We ran r2SCAN+rVV10 on the reaction SnCl4 → SnCl3* + Cl* on a-HfO$_2$ with an OH site density of 6.7 sites/nm² (in-plane cell area 1.19 nm²) (remark: one patch of a glass that a learned potential made) and found that its Bader net atomic charge of the reacting Hf at the saddle point is 2.69 e, its Bader net atomic charge of the reacting O at the saddle point is -1.28 e, its Bader net atomic charge of the reacting Sn at the saddle point is 2.29 e and its Bader net atomic charge of the reacting Cl at the saddle point is -0.75 e.